PBEsol on HSE06 geometries gives N on O's site next to S on O's site in wurtzite ZnO in P63mc (charge 0, spin 1/2, about Cs symmetry, nucleus: S with 4 Zn at 2.25 to 2.29 Å, part of the defect, 3.15 Å from the atom with the most spin) (remark: the isotropic part lacks core polarization) an isotropic hyperfine parameter a for ³³S of 15.4 MHz and a uniaxial hyperfine constant (A∥ − a)/2 of sulfur-33 of 14.4 MHz.

r2SCAN on HSE06 geometries gives S on O's site next to S on O's site in monoclinic HfO2 in P21/c (charge -1, spin 1/2, on the O site with 3 Hf at a mean 2.08 Å and the O site with 3 Hf at a mean 2.08 Å, about C1 symmetry, nucleus: S with 4 Hf at 2.43 to 2.89 Å and 4 O at 2.65 to 2.74 Å, part of the defect, 2.45 Å from the atom with the most spin) (remark: the isotropic part lacks core polarization) an isotropic hyperfine parameter a for ³³S of -1.14 MHz and a uniaxial hyperfine constant (A∥ − a)/2 of sulfur-33 of 0.27 MHz.